Calculated properties

| Formula | Symmetry | Case | Theory | Remark | Result |
|---|---|---|---|---|---|
| zinc-blende AlSb | - | substitutional silicon impurity at the antimony site (SiSb), in the q = -1 charge state | PBEsol | - | isotropic on-site force constant of Si 10.0 eV/Å² |
| zinc-blende GaSb | F-43m | Si on Ga's site, charge +1 | HSE06 | - | isotropic on-site force constant of Si 10.3 eV/Å² |
| zinc-blende GaP | F-43m | Si on Ga's site, charge +1 | r²SCAN | - | isotropic on-site force constant of Si 14.1 eV/Å² |
| rutile SnO2 | P4_2/mnm | substitutional silicon impurity at the tin site (SiSn), electrically neutral | HSE06 | - | smallest eigenvalue of the on-site force-constant matrix of Si 13.3 eV/Å²; intermediate principal value of the onsite force-constant tensor Φ_ii of the silicon atom 18.9 eV/Å²; maximum principal value of the onsite force-constant tensor Φ_ii of the silicon atom 24.8 eV/Å² |
| wurtzite AlN | P6_3mc | substitutional silicon impurity at the aluminum site (SiAl), in the q = +1 charge state | HSE06 | - | smallest eigenvalue of the on-site force-constant matrix of Si 30.6 eV/Å²; intermediate principal value of the onsite force-constant tensor Φ_ii of the silicon atom 32.4 eV/Å²; maximum principal value of the onsite force-constant tensor Φ_ii of the silicon atom 32.4 eV/Å² |
| wurtzite ZnO | P63mc | Si on Zn's site, charge +2 | HSE06 | - | smallest eigenvalue of the on-site force-constant matrix of Si 38.9 eV/Å²; intermediate principal value of the onsite force-constant tensor Φ_ii of the silicon atom 40.2 eV/Å²; maximum principal value of the onsite force-constant tensor Φ_ii of the silicon atom 40.2 eV/Å² |
| ZnInGaO4 | R3m | Si on Zn's site, ordered model, charge +2 | HSE06 | its small supercell probably lowers the symmetry | smallest eigenvalue of the on-site force-constant matrix of Si 35.1 eV/Å²; intermediate principal value of the onsite force-constant tensor Φ_ii of the silicon atom 41.2 eV/Å²; maximum principal value of the onsite force-constant tensor Φ_ii of the silicon atom 41.3 eV/Å² |
| α-Al2O3 | R-3c | substitutional silicon impurity at the oxygen site (SiO), +4 charge state, Si relaxes to an interstitial-like position next to the vacated site | HSE06 | - | smallest eigenvalue of the on-site force-constant matrix of Si 7.0 eV/Å²; intermediate principal value of the onsite force-constant tensor Φ_ii of the silicon atom 32.6 eV/Å²; maximum principal value of the onsite force-constant tensor Φ_ii of the silicon atom 38.7 eV/Å² |
| zinc-blende AlP | F-43m | interstitial Si, charge +2 | HSE06 | its small supercell probably lowers the symmetry; rough, as an atom is too loosely held to be harmonic | isotropic on-site force constant of Si 5.7 eV/Å² |
| 4H-SiC | - | 4H phase, silicon k position | PBEsol | - | smallest eigenvalue of the on-site force-constant matrix of Si 24.6 eV/Å²; intermediate principal value of the onsite force-constant tensor Φ_ii of the silicon atom 25.6 eV/Å²; maximum principal value of the onsite force-constant tensor Φ_ii of the silicon atom 25.6 eV/Å² |
| zinc-blende InAs | - | substitutional silicon impurity at the arsenic site (SiAs), in the q = -1 charge state | r²SCAN | the host's gap nearly or wholly closes in this functional | isotropic on-site force constant of Si 10.7 eV/Å² |
| wurtzite GaN | - | silicon at an interstitial site (Si_i), in the q = +4 charge state | r²SCAN | - | smallest eigenvalue of the on-site force-constant matrix of Si 26.6 eV/Å²; intermediate principal value of the onsite force-constant tensor Φ_ii of the silicon atom 28.1 eV/Å²; maximum principal value of the onsite force-constant tensor Φ_ii of the silicon atom 39.3 eV/Å² |